Simulation summary

Ba2Mn4SbP3 in P4mm by DFT-HSE06 => HSE06 band gap 0.60 eV